Calculated properties

| compound | case | method | remark | mean S-Al ICOHP (added S bonded to 3 Al) [eV] | mean S-Al bond order ICOBI (added S bonded to 3 Al) |
|---|---|---|---|---|---|
| bare Al(100) following sulfur adsorption, 9.4 × 10¹⁴ cm⁻² S added | 1.27 nm² cell | r2SCAN+rVV10 | a rebuilt layer, which a real surface needn't reach; from a provisional projection | -4.73 | 0.66 |